Cu impurity in a Σ5(001) twist boundary of FCC Al, substitutional (Al replaced), solute loading 1.25 atoms per nm² by r²SCAN (remark: the solute changed the boundary's structure) → min. Cu-Al interatomic distance, d_min 2.52 angstrom, extra boundary-normal displacement of the grains compared with the clean boundary (positive = expansion) 0.00 angstrom